compound & method & modulus of elasticity in shear [GPa] & tensile modulus [GPa] & measured \\
\hline
rock-salt silver chloride & DFT-r2SCAN & 8 & 24 & shear modulus = 8.1 GPa (rock salt, 300 K, Hill average of single-crystal constants, ultrasonic pulse), Young's modulus = 20 GPa \\